Computed values

a-HfO2 with OH coverage of 6.7 nm⁻², surface O atom (bonded to 3 Hf, and to Hf of the adsorbate; 2.7 Å below the adsorbate-free surface's top heavy atom) beside the adsorbed product of the step O-Hf(NEtMe)3* + H2O → O-Hf(NEtMe)2(OH)* + HNEtMe (earlier: Hf(NEtMe)4 binds at O-H and loses NEtMe as HNEtMe), adsorbate coverage of 0.84 per nm²; HSE06 ΔSCF on r²SCAN+rVV10 geometries (remark: its lab check passed, but had no case like this; one small patch, and a learned potential made the glass; the product may have lower forms); O 1s core-level binding energy (CLBE, from the surface's pre-adsorption vacuum level, aligned to one measured peak) 534.96 eV; binding energy offset of the oxygen 1s photoemission peak from the substrate's own peak 0.61 eV